According to r2SCAN+SOC, LaRhP in No. 109 has a mean density of states in a window of roughly ±0.2 eV centred on E_F of 0.526 states/eV per atom.

At the DFT (PBEsol) level, NbNi₄Ga in No. 12 shows a mean density of states in a window of roughly ±0.2 eV centred on E_F of 0.655 states/eV per atom, an arithmetic mean of the Voigt and Reuss shear moduli of 67.36 GPa, a Hill Young's modulus E_H of 182.2 GPa, an isotropic Poisson ratio (VRH) of 0.352, a longitudinal sound speed in the polycrystalline material of 5.682 km s⁻¹ and a polycrystalline shear wave velocity of 2.716 km s⁻¹.

According to r2SCAN meta-GGA, Nb5W2 in R-3m has a mean density of states in a window of roughly ±0.2 eV centred on E_F of 0.961 states/eV per atom.

At the DFT-LDA level, ordered Sn₀.₁₂₅Si₀.₈₇₅ in No. 156 ((0001) biaxial strain, ε_∥ = +3.6%, ε_⊥ = 0) shows a mean density of states in a window of roughly ±0.2 eV centred on E_F of 0.092 states/eV per atom, an E_strained − E_unstrained of 32.69 meV per atom and a mean in-plane normal stress in the tension-positive convention of 6.369 GPa.

At the HSE06+D3(BJ) level, HfTi₂Te₆ in No. 162 ((0001) biaxial strain, ε = -2%) shows a mean density of states in a window of roughly ±0.2 eV centred on E_F of 0.302 states/eV per atom and a mean in-plane normal stress in the tension-positive convention of -2.185 GPa.

According to HSEsol, Ta₅Fe in No. 123 ((100) biaxial strain, ε = +1.2%) has a mean density of states in a window of roughly ±0.2 eV centred on E_F of 0.745 states/eV per atom, a spin polarization ratio near the Fermi energy of 13.17 %, a largest on-site spin moment of 2.392 μ_B, an E_strained − E_unstrained of 4.540 meV per atom and a mean in-plane normal stress in the tension-positive convention of 3.092 GPa.

At the optB88-vdW level, ordered Zr₂In₀.₅Ga₀.₅ in No. 12 shows a mean density of states in a window of roughly ±0.2 eV centred on E_F of 0.773 states/eV per atom.

At the rMS-RPBEl level, VPtGe in No. 11 ((100) biaxial strain, ε = +1.5%) shows a mean density of states in a window of roughly ±0.2 eV centred on E_F of 0.530 states/eV per atom.

At the BEEF-vdW level, BaAg2Si2 in I4/mmm shows a mean density of states in a window of roughly ±0.2 eV centred on E_F of 0.373 states/eV per atom.

According to DFT (PBEsol), RhCuAl4 in P3m1 has a mean density of states in a window of roughly ±0.2 eV centred on E_F of 0.398 states/eV per atom, an arithmetic mean of the Voigt and Reuss shear moduli of 58.28 GPa, a Hill Young's modulus E_H of 148.9 GPa, an elastic constant C11 of 197.9 GPa, an elastic constant C12 of 64.92 GPa and an elastic constant C13 of 70.22 GPa.

According to LAK, TiPtAu₂ in No. 63 has a mean density of states in a window of roughly ±0.2 eV centred on E_F of 0.665 states/eV per atom.

According to HISS, ZrNi₅ in No. 65 (uniaxial [010] strain of +1.6%) has a mean density of states in a window of roughly ±0.2 eV centred on E_F of 0.323 states/eV per atom, an E_strained − E_unstrained of 1.342 meV per atom and a uniaxial normal stress (compression negative) of 2.310 GPa.

According to r2SCAN+D3(BJ), Mo2RuCu in Cmmm has a mean density of states in a window of roughly ±0.2 eV centred on E_F of 0.642 states/eV per atom and an average electron speed at the Fermi level of 4.865 10⁵ m/s.

At the LDA (VWN) level, V₂Ir₃Mg in No. 123 shows a mean density of states in a window of roughly ±0.2 eV centred on E_F of 0.954 states/eV per atom.

According to HSE06 hybrid DFT, HgP₂ in No. 98 has a mean density of states in a window of roughly ±0.2 eV centred on E_F of 0.026 states/eV per atom.

According to r2SCAN meta-GGA, Ti₂FeIr₂PdAl₂ in No. 115 has a mean density of states in a window of roughly ±0.2 eV centred on E_F of 0.423 states/eV per atom, a spin polarization ratio near the Fermi energy of 29.96 % and a largest on-site spin moment of 1.619 μ_B.

At the HSE06 hybrid DFT level, V₄As₂CN in No. 164 shows a mean density of states in a window of roughly ±0.2 eV centred on E_F of 0.446 states/eV per atom.

At the DFT (PBEsol) level, CuInSn in No. 166 shows a mean density of states in a window of roughly ±0.2 eV centred on E_F of 0.378 states/eV per atom, an isotropically averaged Drude plasma energy of 7.419 eV, an ab-plane unscreened plasma frequency of 7.344 eV, a ħω_p,c of 7.568 eV, a product of resistivity and electron mean free path, averaged over directions of 10.31 10⁻¹⁶ Ω m² and a (ρλ)_ab of 10.30 10⁻¹⁶ Ω m².

According to HSE06 hybrid DFT, ScMnNiPt in F-43m has a mean density of states in a window of roughly ±0.2 eV centred on E_F of 0.427 states/eV per atom, a spin polarization ratio near the Fermi energy of 0.66 %, an elastic constant C11 of 85.02 GPa, an elastic constant C12 of 144.8 GPa, an elastic constant C44 of 73.27 GPa and a largest on-site spin moment of 4.439 μ_B.

According to DFT-LDA, Ge3SnTe4 in I-42m has a mean density of states in a window of roughly ±0.2 eV centred on E_F of 0.450 states/eV per atom.

At the WC level, Zr3Te in P4/mmm shows a mean density of states in a window of roughly ±0.2 eV centred on E_F of 1.381 states/eV per atom.

At the r2SCAN meta-GGA level, YTaC₂ in No. 166 shows a mean density of states in a window of roughly ±0.2 eV centred on E_F of 0.147 states/eV per atom, an isotropically averaged Drude plasma energy of 3.345 eV, an ab-plane unscreened plasma frequency of 3.321 eV, a ħω_p,c of 3.390 eV, a product of resistivity and electron mean free path, averaged over directions of 28.82 10⁻¹⁶ Ω m² and a (ρλ)_ab of 30.15 10⁻¹⁶ Ω m².

At the LDA (VWN) level, VPtS₃Se in No. 156 shows a mean density of states in a window of roughly ±0.2 eV centred on E_F of 0.355 states/eV per atom, a spin polarization ratio near the Fermi energy of 65.44 % and a largest on-site spin moment of 1.058 μ_B.

According to DFT-LDA, PtAu₃ in No. 123 has a mean density of states in a window of roughly ±0.2 eV centred on E_F of 0.417 states/eV per atom and an average electron speed at the Fermi level of 7.923 10⁵ m/s.

According to DFT-LDA, Pt6SiGe3 in C2/m (+0.8% uniaxial strain along [100]) has a mean density of states in a window of roughly ±0.2 eV centred on E_F of 0.382 states/eV per atom.

According to optB86b-vdW, FeB-type TiSi ((001) biaxial strain, ε_∥ = +1%, ε_⊥ = 0) has a mean density of states in a window of roughly ±0.2 eV centred on E_F of 0.315 states/eV per atom, an E_strained − E_unstrained of 3.173 meV per atom and a mean in-plane normal stress in the tension-positive convention of 3.443 GPa.

According to OFR2, Ti2Mo2CN3 in Imm2 has a mean density of states in a window of roughly ±0.2 eV centred on E_F of 0.582 states/eV per atom.

At the r2SCAN meta-GGA level, HfAuCu4 in F-43m (at 8 GPa) shows a mean density of states in a window of roughly ±0.2 eV centred on E_F of 0.492 states/eV per atom.

At the r2SCAN meta-GGA level, FeAuBi3 in P21/m (remark: doubtful) shows a mean density of states in a window of roughly ±0.2 eV centred on E_F of 0.459 states/eV per atom.

According to HSE06 hybrid DFT, ordered BaZn₂AlSi₀.₅Ge₀.₅ in No. 38 has a mean density of states in a window of roughly ±0.2 eV centred on E_F of 0.288 states/eV per atom.

At the HISS level, Nb₃Co₂Cu in No. 164 (uniaxial [112̄0] strain of +2%) shows a mean density of states in a window of roughly ±0.2 eV centred on E_F of 0.496 states/eV per atom, an E_strained − E_unstrained of 4.749 meV per atom and a uniaxial normal stress (compression negative) of 5.341 GPa.

At the r2SCAN+SOC level, PbGe₂ in No. 164 shows a mean density of states in a window of roughly ±0.2 eV centred on E_F of 0.125 states/eV per atom.